DFT results

crystal & space group & theory & result \\
\hline
CrTiVSe4 & Cm & r²SCAN & average on-site harmonic force constant for chromium 142 N/m; average on-site harmonic force constant for titanium 135 N/m; average on-site harmonic force constant for vanadium 125 N/m; average on-site harmonic force constant for selenium 133 N/m \\
Ca$_2$TeO$_5$ & C2/c & r²SCAN & average on-site harmonic force constant for calcium 132 N/m; average on-site harmonic force constant for tellurium 745 N/m; average on-site harmonic force constant for oxygen 217 N/m \\
AlVAsO$_6$ & P4$_2$nm & r²SCAN+U & average on-site harmonic force constant for aluminum 297 N/m; average on-site harmonic force constant for vanadium 412 N/m; average on-site harmonic force constant for arsenic 514 N/m; average on-site harmonic force constant for oxygen 284 N/m \\
CdInSbS & R3m & r²SCAN+rVV10 & average on-site harmonic force constant for cadmium 64 N/m; average on-site harmonic force constant for indium 140 N/m; average on-site harmonic force constant for antimony 152 N/m; average on-site harmonic force constant for sulfur 96 N/m \\